Cr12CdHgGe2 (space group Fm-3) was studied in PET-OMat-S (machine-learned potential), where its bulk modulus equals 190 GPa.

Within DFT (LDA), Si₂CO₆ (space group C2) is found to have a bulk modulus of 84 GPa.

Sc₄AlInN₆ (space group Cmmm) was studied in PET-OMAD-S (machine-learned potential), where its bulk modulus equals 193 GPa.

Within rev-vdW-DF2, ordered Zr₀.₅Ti₀.₅PtTe₄ (space group P2/m) is found to have a bulk modulus of 39 GPa.

ordered Ge₁.₅Si₁.₅N₄ (space group Cc) was studied in MACE-MPA-0 (machine-learned potential), where its bulk modulus equals 183 GPa.

Pb₂TiSnO₆ (space group I4mm) was studied in DFT-PBE, where its bulk modulus equals 66 GPa.

Within DFT-PBEsol, ordered Sn₀.₅Si₀.₅O₂ (space group I4₁md) is found to have a bulk modulus of 215 GPa.

Within SevenNet-l3i5 (machine-learned potential), CrNb₂CN₂ (space group Immm) is found to have a bulk modulus of 204 GPa.